According to PBEsol on r2SCAN+rVV10 geometries, an unsupported (101) nanosheet comprising 8 cationic layers of orthorhombic Pca21-Hf₀.₅Zr₀.₅O₂ (polar axis: c, cation order: alternating Hf/Zr planes, cell: 1×2 (74 Å²), adsorbates per cell: 3 OH⁻ (positive face) and 3 H⁺ (negative face)) (remark: not checked against measurements; includes the effect of the field from its faces' net charge; the bare film is only metastable) has a reaction energy ΔE per +/− charge pair deposited on the surfaces of the adsorbate-free slab, with H₂O as reactant (negative if downhill) of -2.316 eV.